Simulation summary

## tetragonal Cs2Ag2F5 (P4/mmm)
r2SCAN+rVV10 results
D_calc: 5.56 g/cm3
signed distance to the hull of all other phases (positive above): 30 meV atom⁻¹
crystal binding energy relative to isolated atoms: 3.45 eV per atom
total density of states (TDOS) at E_F: 0.20 per eV per atom

## monoclinic SnSi2O6 (C2/c)
r²SCAN results
volume: 12.1 A^3/atom

## cubic ordered Mg0.25Zn0.75Se(210) surface (P-43m)
r²SCAN results
specific surface energy: 0.61 J/m²

## TiNi6Ga (P4/mmm)
GGA-PBEsol results
D_calc: 8.78 g/cm3
signed distance to the hull of all other phases (positive above): -6 meV atom⁻¹
total density of states (TDOS) at E_F: 0.75 per eV per atom

## hexagonal GdCdSn(10-12) surface (P6_3/mmc)
r²SCAN results
work function: 3.89 eV

## rhombohedral Pr2Th3(01-15) surface (R-3m)
r2SCAN+rVV10 results
work function: 3.45 eV

## hexagonal YNi4B (P6/mmm)
r²SCAN results
magnetization M: 0.00 Bohr magnetons per atom

## MgHfCl6 (P-31c)
r2SCAN+U+rVV10 results
D_calc: 3.43 g/cm3
signed distance to the hull of all other phases (positive above): -17 meV atom⁻¹

## monoclinic Ag2HgSnTe3S (Cm)
r2SCAN+rVV10 results
formation energy: -0.17 eV per atom

## Al4SbAs3 (P-43m)
HSE results
theoretical E_gap: 1.36 eV

## triclinic ordered Ga1.75Al0.25O3 (P-1)
r²SCAN results
magnetization M: 0.00 Bohr magnetons per atom

## orthorhombic Nb2B3(170) surface (Cmcm)
r²SCAN results
specific surface energy: 2.67 J/m²